Crystal & Space group & Functional & Calculated maximum bandgap in the neighbourhood of the Fermi energy [eV] & Calculated ε(lowest unoccupied) − ε(highest occupied) [eV] \\
\hline
P$_2$S$_7$ & No. 2 & HSE06+D3 & 2.972 & 2.972 \\